DFT results

DFT-PBEsol predicts that Zn6SSe2Te3 (space group Aem2) has a formation energy from the elements of -0.52 eV/atom.
MACE-MPA-0 (machine-learned potential) gives AgTiB (space group P-3m1) a G_Hill of 62.40 GPa, a Young's modulus (Voigt–Reuss–Hill average) of 159.8 GPa, a C11 of 274.6 GPa, a C12 of 74.87 GPa, a C13 of 69.06 GPa and a C33 of 157.8 GPa.
MS-PBEl gives Al5PAs3Sb (space group Imm2) (on the lattice of Ga5PAs3Sb) a calculated VBM–CBM gap of 1.38 eV.
DFT-r2SCAN gives InZr3N (space group Pm-3m) (-2% uniaxial strain along [001]) a uniaxial stress σ (positive in tension) of 0.034 GPa.
PET-OMat-S (machine-learned potential) predicts that Ni3Co (space group I4/mmm) has a G_Hill of 96.86 GPa, a Young's modulus (Voigt–Reuss–Hill average) of 248.8 GPa, a C11 of 269.4 GPa, a C12 of 153.6 GPa, a C13 of 152.8 GPa and a C33 of 270.8 GPa.
DFT-r2SCAN predicts that Pb2Si5C (space group P3m1) (on the lattice of Sn2Si5C) has a D(E) averaged from about 0.2 eV below to about 0.2 eV above EF of 0.282 states/eV per atom.
DD-RSH-CAM predicts that SnZrPb2O6 (space group Pmm2) (+1% biaxial strain in the (001) plane) has a calculated minimum direct energy gap of 4.572 eV.
DFT-PBEsol predicts that a freestanding sheet of NbSe2Cl2 (-2% uniaxial strain in its plane, at right angles to a shortest lattice vector) has an E_strain of 2.283 meV/atom and a uniaxial stress as force per unit width (positive for tension) of -1.043 N/m.